Calculated properties

intermediate in the gas-phase exchange of ligands between RhCl(CO)₂ and SiF₄ to give RhF(CO)₂ and SiClF₃, singlet, with both the old and the new bonds by PBE0-D3(BJ)//ωB97X-D3(BJ) (remark: not checked against measurements) → ΔH(298 K) relative to separated reactants -2.0 kJ mol⁻¹
product complex for the gas-phase abstraction reaction Ga(C₂H₅)₃ + O → Ga(C₂H₄)(C₂H₅)₂ + OH, triplet by ωB97M-V//ωB97X-D3(BJ) (remark: not checked against measurements) → ΔH(298 K) relative to separated reactants -220.4 kJ mol⁻¹
reactant complex of the gas-phase abstraction Al(CH3CH(CH3)O)(CH3)2 + O → Al(CH3C(CH3)O)(CH3)2 + OH, triplet by ωB97M-V//ωB97X-D3(BJ) (remark: not checked against measurements) → ΔH(298 K) relative to separated reactants -145.8 kJ mol⁻¹
the product complex of the gas-phase silylation Zr(N(CH3)2)4 + SiH4 → Zr(N(CH3)2)3(SiH3) + HN(CH3)2, singlet by PBE0-D3(BJ)//ωB97X-D3(BJ) (remark: not checked against measurements) → ΔH(298 K) relative to separated reactants 5.7 kJ mol⁻¹